r²SCAN+rVV10 run on LiKS in P4/nmm, (001) surface plane finished: ionization energy = 2.85 eV
VASP (PBE, half hole) run on silicon dimer terminated by H2N– (left) and –F (right) at a strain of +1.5% finished: N 1s shift = -0.30 eV, Si 2p shift of the right atom = 1.05 eV
r²SCAN run on Al2Pt5Y in I4/mmm finished: density = 14.70 g/cm³, energy above competing phases = -43 meV/atom, cohesive energy = 6.10 eV/atom, states at Fermi level = 0.20 per eV per atom
PBEsol run on Sn2AlNb4Ti in I4/mcm, He_i defect finished: binding energy of one added He atom = -2.77 eV, volume that one added He atom takes up = 5.2 Å³, change of the cell's net moment with one He atom added = 0.00 μB
r²SCAN+rVV10 run on KAgCa2Cl6 in Pmmn finished: energy of formation = -2.27 eV/atom
r²SCAN+rVV10 run on AgAlO2 in P63/mmc finished: net moment = 0.00 μB/atom
r²SCAN run on In2Ni in Cmcm finished: density = 8.26 g/cm³, energy above competing phases = 15 meV/atom, cohesive energy = 3.33 eV/atom, states at Fermi level = 0.38 per eV per atom
HSE06 run on ZrNF in R-3m finished: calculated least direct gap = 3.19 eV